Computed values

According to HSE, Mo on Si's site in 4H-SiC (space group P63mc) (4H polytype, charge -1, spin 3/2, on the quasi-cubic site of Si, about Cs symmetry, nucleus: Si with 4 C at 1.83 to 1.89 Å, 3.12 Å from the atom with the most spin, mean of 2 alike) has a spin density integrated over the atom's Voronoi cell of 0.036 electrons, a spin-up minus spin-down s occupation in the atom's PAW sphere of 0.004 electrons, an integrated p spin density inside the atomic PAW sphere of 0.008 electrons and an atomic d spin population ρ_d (PAW sphere) of 0.006 electrons.

At the dielectric-dependent r2SCAN hybrid on r2SCAN geometries level, Cu_i at the 30° In-core Shockley partial in indium monophosphide (space group F-43m, #216) (Burgers vector 1/6⟨112⟩, line along ⟨110⟩, glide plane (111), core structure: glide set, with its core atoms paired along the line, one defect per 16.7 Å of line) (remark: the same calculation in r2SCAN missed its lab check in Si; includes the potential of a charged line, which depends on the cell) shows an E_b to the dislocation (q = +1, E_b > 0 attractive) of 0.43 eV.

At the HSE level, Si on Ga's site with added H near the interface of Al2O3 on GaN(0001) (3.5 Å into the GaN from its (0001) gallium-face interface with Al2O3 (interface 1)) (remark: one site in one model; the passivant doesn't stay bonded at the defect; its depth differs with its charge; not checked against measurements) shows a binding energy (BE) relative to gas-phase atomic H (E_F − E_VBM = 0 in GaN, positive means bound) of 3.25 eV and an energy gain on capture of a neutral H atom from vacuum (Fermi level at the centre of the GaN gap, positive if exothermic) of 1.64 eV.

According to r2SCAN+rVV10, the ligand transfer F* + TiCl4 → Cl* + TiFCl3, which hands Cl to a top Al atom (originally bonded to 3 O and 3 F; already with 2 Cl in place of as many F) on F-terminated α-Al2O3(0001) (15.3 F/nm²) (cell area 1.37 nm²) (remark: this method missed its lab check on barriers; a higher saddle may lie on the way; a lower path may exist; a surface atom is also pulled from its site; the product has a lower form; the saddle may be that of another motion) has an overall energy barrier, desorption included (largest energy rise from any state to any later state) of 2.70 eV.